Simulation summary

beta-cristobalite-type GeO2 [I-42d], (110) surface, 7.2 Å film by r²SCAN -> average distance from each atom to its closest neighbor 1.708 Å, geometric slab thickness excluding atomic radii 6.741 Å, shortest interatomic distance 1.628 Å
TiCu2Al [Fm-3m] by GGA-PBEsol -> mean density of states in a window of roughly ±0.4 eV centred on E<sub>F</sub> 0.473 states/eV per atom
tetragonal Ni<sub>2</sub>AuIn [I-4m2, tetragonal], (100) facet, slab thickness = 3.8 Å by r²SCAN -> E<sub>surf</sub> 1.3 J/m^2
tetragonal Sc<sub>6</sub>Pd<sub>2</sub>GaSn<sub>3</sub> [I4mm, tetragonal] by r2SCAN+D3(BJ) -> theoretical band gap E<sub>g</sub> 0.0 eV
BeAg2GeSe4 [I-4, tetragonal], Br-for-Se substitution (BrSe), 1 in 16 by HSE -> substitution energy E<sub>sub</sub> 0.5 eV
cubic Mg<sub>4</sub>Pt<sub>4</sub>ZnIn<sub>3</sub> [P-43m, cubic] by PBEsol+SOC -> mean density of states in a window of roughly ±0.4 eV centred on E<sub>F</sub> 0.415 states/eV per atom
hexagonal BeZn<sub>2</sub>STe<sub>2</sub> [P6<sub>3</sub>mc, hexagonal], (10-10) facet, slab thickness = 6.9 Å by HSE12+SOC -> theoretical minimum direct band gap 2.661 eV
V4Mn3Mo [Im-3m] by GGA-PBEsol -> net spin moment 0.1 Bohr magnetons per atom
tetragonal Hf<sub>4</sub>CoP [P4/mcc, tetragonal], (101) facet, slab thickness = 8.1 Å by GGA-PBEsol -> mean density of states in a window of roughly ±0.2 eV centred on E<sub>F</sub> 0.931 states/eV per atom
CdI2-type palladium ditelluride by HISS -> mean density of states in a window of roughly ±0.4 eV centred on E<sub>F</sub> 0.349 states/eV per atom
Zr3Co2In3 [P31m], neutral N interstitial, 24-atom cell by r²SCAN -> max. displacement of host atoms 0.273 Å
monoclinic Mg<sub>2</sub>Pb<sub>3</sub>S<sub>3</sub>Se<sub>2</sub> [Cm, monoclinic], neutral Pb monovacancy (V<sub>Pb</sub>) (site 2 of 3), 30-atom cell, chemical potentials of the pure elements by PET-OMat-S (machine-learned potential) -> E<sub>f</sub> 1.8 eV
RhCo8 [I4/mmm], (100) surface, 14.9 Å film by GGA-PBEsol -> E<sub>surf</sub> 2.8 J/m^2
rhombohedral VCo<sub>3</sub> [R-3m, rhombohedral], (0001) facet, slab thickness = 13.9 Å by GGA-PBEsol (remark: doubtful) -> theoretical band gap E<sub>g</sub> 0.0 eV
tetragonal ScIn [P4/mmm, tetragonal], neutral Sc monovacancy (V<sub>Sc</sub>), supercell of 32 atoms by r2SCAN+rVV10 -> mean density of states in a window of roughly ±0.4 eV centred on E<sub>F</sub> 0.751 states/eV per atom
skutterudite rhodium triphosphide, neutral P-on-Rh antisite defect (P<sub>Rh</sub>), supercell of 32 atoms by r2SCAN+SOC -> mean density of states in a window of roughly ±0.4 eV centred on E<sub>F</sub> 0.160 states/eV per atom